formula & space group & method & volume per atom [Å³/atom] \\
\hline
CsRu₂S₂ & I4/mmm, #139 & r2SCAN+rVV10 & 21.2 \\
Y₂Ir₃Ge₅ & Ibam, #72 & DFT (r2SCAN) & 17.9 \\